{"formula": "Ta2Pd", "sg": "I4/mcm", "xc": "r2SCAN meta-GGA", "out-of-plane (c-axis) ρλ product [10⁻¹⁶ Ω m²]": 9.416, "energy difference ΔE with respect to the P4/nmm phase [meV/atom]": 175.1}
{"formula": "Ga2NAs", "sg": "P3m1", "case": "biaxially strained by -1% in the (0001) plane", "xc": "DFT (PBEsol)", "out-of-plane (c-axis) ρλ product [10⁻¹⁶ Ω m²]": 73.96, "strain energy Es [meV/atom]": 2.113, "⟨σ∥⟩ (tension positive) [GPa]": -2.042}
{"formula": "ScZr2", "sg": "I4/mmm", "xc": "r2SCAN meta-GGA", "out-of-plane (c-axis) ρλ product [10⁻¹⁶ Ω m²]": 12.01}
{"formula": "InSb", "sg": "I41/amd", "xc": "r2SCAN meta-GGA", "out-of-plane (c-axis) ρλ product [10⁻¹⁶ Ω m²]": 8.224}
{"formula": "Sc2Se", "sg": "P6_3/mmc", "xc": "DFT (PBEsol)", "out-of-plane (c-axis) ρλ product [10⁻¹⁶ Ω m²]": 10.64}
{"formula": "Sc2NbAlC", "sg": "P4/mmm", "xc": "r2SCAN meta-GGA", "out-of-plane (c-axis) ρλ product [10⁻¹⁶ Ω m²]": 12.52}
{"formula": "AlB2-type NbB2", "xc": "r2SCAN meta-GGA", "out-of-plane (c-axis) ρλ product [10⁻¹⁶ Ω m²]": 5.814}
{"formula": "WSi2C3", "sg": "P3m1", "xc": "r2SCAN meta-GGA", "out-of-plane (c-axis) ρλ product [10⁻¹⁶ Ω m²]": 53.13}
{"formula": "Ta2PtAl3", "sg": "R-3m", "case": "on the lattice of Ta2CoAl3", "xc": "DFT (PBEsol)", "out-of-plane (c-axis) ρλ product [10⁻¹⁶ Ω m²]": 13.07}
{"formula": "Ba3Al2Zn", "sg": "P4/mmm", "xc": "r2SCAN meta-GGA", "out-of-plane (c-axis) ρλ product [10⁻¹⁶ Ω m²]": 22.44}
{"formula": "Nb4CN", "sg": "I-4m2", "xc": "r2SCAN meta-GGA", "out-of-plane (c-axis) ρλ product [10⁻¹⁶ Ω m²]": 25.38}
{"formula": "Zr3C2N", "sg": "P-3m1", "xc": "r2SCAN meta-GGA", "out-of-plane (c-axis) ρλ product [10⁻¹⁶ Ω m²]": 25.84}
{"formula": "ZrVB4", "sg": "P6/mmm", "case": "superlattice, 1/1 stacking", "xc": "DFT (PBEsol)", "out-of-plane (c-axis) ρλ product [10⁻¹⁶ Ω m²]": 11.11}
{"formula": "YRu2Zn2C", "sg": "P4/mmm", "xc": "r2SCAN meta-GGA", "out-of-plane (c-axis) ρλ product [10⁻¹⁶ Ω m²]": 20.41}
{"formula": "Sc3MgAg2", "sg": "P4/mmm", "xc": "r2SCAN meta-GGA", "out-of-plane (c-axis) ρλ product [10⁻¹⁶ Ω m²]": 14.01}
{"formula": "ordered BaZnGe0.5Sn0.5", "sg": "P-6m2", "xc": "DFT (PBEsol)", "out-of-plane (c-axis) ρλ product [10⁻¹⁶ Ω m²]": 134.8, "νH": 0.234, "aggregate compressional wave velocity VP [km/s]": 3.719, "transverse acoustic velocity vT in polycrystalline form [km/s]": 2.193, "ΘD (elastic) [K]": 236.5}
{"formula": "HfPtZn4", "sg": "P6/mmm", "xc": "r2SCAN meta-GGA", "out-of-plane (c-axis) ρλ product [10⁻¹⁶ Ω m²]": 12.99}
{"formula": "SrAg2Zn2", "sg": "I4/mmm", "xc": "DFT (PBEsol)", "out-of-plane (c-axis) ρλ product [10⁻¹⁶ Ω m²]": 12.51}
{"formula": "LaAuAl3", "sg": "I4mm", "xc": "r2SCAN meta-GGA", "out-of-plane (c-axis) ρλ product [10⁻¹⁶ Ω m²]": 23.30}
{"formula": "BaIrRhB2", "sg": "I-4m2", "xc": "DFT (PBEsol)", "remark": "doubtful", "out-of-plane (c-axis) ρλ product [10⁻¹⁶ Ω m²]": 38.99}
{"formula": "CaPd2PGe", "sg": "I4mm", "xc": "r2SCAN meta-GGA", "out-of-plane (c-axis) ρλ product [10⁻¹⁶ Ω m²]": 10.11}
{"formula": "YAu3Ge", "sg": "P4mm", "xc": "r2SCAN meta-GGA", "out-of-plane (c-axis) ρλ product [10⁻¹⁶ Ω m²]": 12.96}
{"formula": "Ru3GeSi2", "sg": "P4/mmm", "xc": "r2SCAN meta-GGA", "out-of-plane (c-axis) ρλ product [10⁻¹⁶ Ω m²]": 17.56}
{"formula": "Pd2AgZn", "sg": "P4/mmm", "xc": "DFT (PBEsol)", "out-of-plane (c-axis) ρλ product [10⁻¹⁶ Ω m²]": 10.77}